r2SCAN+D4 gives HgPt3Se2 [R-3m, No. 166] a net magnetic moment μ of 0.0 μB/atom.
r2SCAN predicts that Sc4Zr4Pt7Cu [P-43m, No. 215] has a volumetric mass density of 11.31 g/cm³, a signed distance to the hull of all other phases (positive above) of 111 meV/atom, a cohesive energy (E_coh) of 6.19 eV atom⁻¹ and a total DOS at the Fermi energy of 0.74 per eV per atom.
rev-vdW-DF2 gives ScKrF3 [Pm-3m, No. 221] an average volume per atom of 15 A^3/atom.
PBEsol, from the optical spectrum gives ordered Na0.5Li2.5Sn [R3m, No. 160] (wavelength: 633, thickness: 10) a conduction-electron plasma energy of 4.36 eV.